Computed values

DFT (r2SCAN) predicts that a free-standing 1.14 nm thick (110) film of TiSi2 (Cmcm) (atomic layers: 20, termination: Si on both faces, as-cut spacing to next Si layer: 0.40 Å, temperature: 300 K, transport direction: [1-10]) (remark: not checked against measurements) has a ballistic electrical conductance per unit width with a rigid -0.2 eV shift of the Fermi level of 2.97 G₀/nm, a ballistic electrical conductance per unit width with a rigid -0.1 eV shift of the Fermi level of 2.85 G₀/nm, a ballistic electrical conductance per unit width with a rigid +0.1 eV shift of the Fermi level of 4.00 G₀/nm and a ballistic electrical conductance per unit width with a rigid +0.2 eV shift of the Fermi level of 3.35 G₀/nm.

PBEsol on rescaled r2SCAN geometries predicts that a free-standing 1.22 nm thick (100) film of PtAl (P2_13) (10-atomic-layer slab, both sides Al/Pt-terminated and cleaved 0.92 Å above the next Al/Pt plane, top side covered by an ordered H overlayer (4.2 atoms nm⁻²), at 300 K, current parallel to the more conductive in-plane <100> axis) (remark: not checked against measurements) has a ballistic electrical conductance per unit width with a rigid -0.2 eV shift of the Fermi level of 5.18 G₀/nm, a ballistic electrical conductance per unit width with a rigid -0.1 eV shift of the Fermi level of 4.90 G₀/nm, a ballistic electrical conductance per unit width with a rigid +0.1 eV shift of the Fermi level of 4.97 G₀/nm and a ballistic electrical conductance per unit width with a rigid +0.2 eV shift of the Fermi level of 4.65 G₀/nm.

RPBE on rescaled PBEsol geometries gives a free-standing 1.19 nm thick (0001) film of Co (P6_3/mmc) (thickness: 6 atomic layers, top-side adsorbate: ordered Cl at 9.6 atoms/nm², temperature: 300 K, transport direction: [1-100]) (remark: not checked against measurements; the adsorbed atoms are so close that they probably repel and overlap) a ballistic conductance divided by width (G_b/W) of 15.7 G₀/nm, a ballistic Landauer conductance per cross-sectional area G/A of 1.00 ×10¹⁵ S/m², a ballistic G/A as a fraction of the bulk value of 0.966, an electrical conductivity normalized to the bulk value for the same constant relaxation time of 0.957 and a majority-spin ballistic conductance fraction G_maj/(G_maj + G_min) of 46 %.

RPBE on rescaled r2SCAN geometries gives a free-standing 2.96 nm thick (111) film of Ta (Im-3m) (31-atomic-layer film with current flowing along [1-21] at 300 K) (remark: not checked against measurements; functionals differ widely on its moments) a ballistic electrical conductance per unit width with a rigid -0.2 eV shift of the Fermi level of 35.4 G₀/nm, a ballistic electrical conductance per unit width with a rigid -0.1 eV shift of the Fermi level of 31.7 G₀/nm, a ballistic electrical conductance per unit width with a rigid +0.1 eV shift of the Fermi level of 29.1 G₀/nm and a ballistic electrical conductance per unit width with a rigid +0.2 eV shift of the Fermi level of 26.1 G₀/nm.

DFT (r2SCAN) predicts that a free-standing 0.73 nm thick (001) film of ZrSi2 (Cmcm) (4-atomic-layer film with current flowing along [100] at 300 K) (remark: not checked against measurements) has a ballistic electrical conductance per unit width with a rigid -0.2 eV shift of the Fermi level of 4.69 G₀/nm, a ballistic electrical conductance per unit width with a rigid -0.1 eV shift of the Fermi level of 4.39 G₀/nm, a ballistic electrical conductance per unit width with a rigid +0.1 eV shift of the Fermi level of 3.55 G₀/nm and a ballistic electrical conductance per unit width with a rigid +0.2 eV shift of the Fermi level of 3.55 G₀/nm.

DFT (r2SCAN) gives a free-standing 2.08 nm thick (0001) film of Pt2Al3 (P-3m1) ([1-100] transport at 300 K, 20 atomic layers, two Al-terminated surfaces with an as-cut outer Al–Pt interlayer distance of 0.97 Å) (remark: not checked against measurements) a ballistic conductance divided by width (G_b/W) of 12.4 G₀/nm, a ballistic Landauer conductance per cross-sectional area G/A of 0.464 ×10¹⁵ S/m², a ballistic G/A as a fraction of the bulk value of 0.961 and an electrical conductivity normalized to the bulk value for the same constant relaxation time of 0.933.

PBEsol on rescaled r2SCAN geometries gives a free-standing 2.88 nm thick (101) film of Al3Ti (I4/mmm) (D0_22, 33-layer slab, both surfaces Al-terminated, cleavage plane 0.87 Å above the next Al plane, T = 300 K, transport along [010]) (remark: not checked against measurements) a ballistic conductance divided by width (G_b/W) of 16.5 G₀/nm, a ballistic Landauer conductance per cross-sectional area G/A of 0.446 ×10¹⁵ S/m², a ballistic G/A as a fraction of the bulk value of 0.811 and an electrical conductivity normalized to the bulk value for the same constant relaxation time of 0.677.

PBEsol on rescaled r2SCAN geometries predicts that a free-standing 1.9 nm thick (10-10) film of Pd2Al3 (P-3m1) (16 atomic layers thick, Al-terminated top and bottom, current in the [1-210] direction at 300 K) (remark: not checked against measurements) has a ballistic conductance divided by width (G_b/W) of 11.5 G₀/nm, a ballistic Landauer conductance per cross-sectional area G/A of 0.470 ×10¹⁵ S/m², a ballistic G/A as a fraction of the bulk value of 0.843 and an electrical conductivity normalized to the bulk value for the same constant relaxation time of 0.726.

RPBE on rescaled r2SCAN geometries predicts that a free-standing 2 nm thick (0001) film of Cu2Al3 (P-3m1) ([1-100] transport at 300 K, 20 atomic layers, two Al-terminated surfaces with an as-cut outer Al–Cu interlayer distance of 0.95 Å) (remark: not checked against measurements; run without spin, though it may be magnetic) has a ballistic electrical conductance per unit width with a rigid -0.2 eV shift of the Fermi level of 16.1 G₀/nm, a ballistic electrical conductance per unit width with a rigid -0.1 eV shift of the Fermi level of 15.5 G₀/nm, a ballistic electrical conductance per unit width with a rigid +0.1 eV shift of the Fermi level of 15.8 G₀/nm and a ballistic electrical conductance per unit width with a rigid +0.2 eV shift of the Fermi level of 16.0 G₀/nm.

RPBE on rescaled r2SCAN geometries predicts that a free-standing 0.65 nm thick (0001) film of Os (P6_3/mmc) (thickness: 3 atomic layers, top-side adsorbate: ordered N at 7.7 atoms/nm², temperature: 300 K, transport direction: [11-20]) (remark: not checked against measurements) has a ballistic conductance divided by width (G_b/W) of 9.42 G₀/nm, a ballistic Landauer conductance per cross-sectional area G/A of 1.12 ×10¹⁵ S/m², a ballistic G/A as a fraction of the bulk value of 0.956, an electrical conductivity normalized to the bulk value for the same constant relaxation time of 0.549 and a ballistic conductance relative to the clean film along the same crystal direction of 0.760.

DFT (r2SCAN) predicts that a free-standing 4.09 nm thick (110) film of WSi2 (I4/mmm) (18-atomic-layer film with current flowing along [1-1-1] at 300 K) (remark: not checked against measurements) has a ballistic conductance divided by width (G_b/W) of 10.9 G₀/nm, a ballistic Landauer conductance per cross-sectional area G/A of 0.207 ×10¹⁵ S/m², a ballistic G/A as a fraction of the bulk value of 1.36 and an electrical conductivity normalized to the bulk value for the same constant relaxation time of 0.841.

PBEsol + non-self-consistent spin-orbit coupling on rescaled r2SCAN geometries predicts that a free-standing 2.96 nm thick (101) film of Pt2Si (I4/mmm) ([1-1-1] transport at 300 K, 27 atomic layers, two Pt-terminated surfaces with an as-cut outer Pt–Si interlayer distance of 0.82 Å) (remark: not checked against measurements) has a ballistic conductance divided by width (G_b/W) of 16.9 G₀/nm, a ballistic Landauer conductance per cross-sectional area G/A of 0.443 ×10¹⁵ S/m², a ballistic G/A as a fraction of the bulk value of 0.585 and an electrical conductivity normalized to the bulk value for the same constant relaxation time of 0.432.

DFT (r2SCAN) gives a free-standing 3.03 nm thick (0001) film of TaN (P-6m2) (21 atomic layers thick, Ta-terminated top and bottom, current in the [1-100] direction at 300 K) (remark: not checked against measurements; magnetic here, unlike the bulk, perhaps spuriously; functionals differ widely on its moments; another spin state competes) a ballistic electrical conductance per unit width with a rigid -0.2 eV shift of the Fermi level of 10.9 G₀/nm, a ballistic electrical conductance per unit width with a rigid -0.1 eV shift of the Fermi level of 8.89 G₀/nm, a ballistic electrical conductance per unit width with a rigid +0.1 eV shift of the Fermi level of 6.30 G₀/nm and a ballistic electrical conductance per unit width with a rigid +0.2 eV shift of the Fermi level of 5.96 G₀/nm.

RPBE on rescaled r2SCAN geometries predicts that a free-standing 0.84 nm thick (100) film of PdSi (Pnma) ([010] transport at 300 K, 12 atomic layers, two Si-terminated surfaces with an as-cut outer Si–Pd interlayer distance of 0.97 Å) (remark: not checked against measurements) has a ballistic conductance divided by width (G_b/W) of 4.85 G₀/nm, a ballistic Landauer conductance per cross-sectional area G/A of 0.443 ×10¹⁵ S/m², a ballistic G/A as a fraction of the bulk value of 0.912 and an electrical conductivity normalized to the bulk value for the same constant relaxation time of 0.711.

PBEsol on rescaled r2SCAN geometries gives a free-standing 0.21 nm thick (110) film of OsSi (Pm-3m) (1-atomic-layer slab, [1-10] transport direction, 300 K) (remark: not checked against measurements) a ballistic electrical conductance per unit width with a rigid -0.2 eV shift of the Fermi level of 5.00 G₀/nm, a ballistic electrical conductance per unit width with a rigid -0.1 eV shift of the Fermi level of 4.58 G₀/nm, a ballistic electrical conductance per unit width with a rigid +0.1 eV shift of the Fermi level of 3.90 G₀/nm and a ballistic electrical conductance per unit width with a rigid +0.2 eV shift of the Fermi level of 3.71 G₀/nm.

RPBE on rescaled r2SCAN geometries gives a free-standing 1.19 nm thick (101) film of MoSi2 (I4/mmm) (12-atomic-layer slab, both surfaces Si-terminated, unrelaxed spacing of 0.99 Å to the subsurface Mo layer, ordered Cl adlayer (7.4 atoms/nm²) on the top surface, T = 300 K, transport along [010]) (remark: not checked against measurements; the adsorbed atoms are so close that they probably repel and overlap) a ballistic conductance divided by width (G_b/W) of 4.29 G₀/nm, a ballistic Landauer conductance per cross-sectional area G/A of 0.278 ×10¹⁵ S/m², a ballistic G/A as a fraction of the bulk value of 2.49, an electrical conductivity normalized to the bulk value for the same constant relaxation time of 1.78 and a ballistic conductance relative to the clean film along the same crystal direction of 0.573.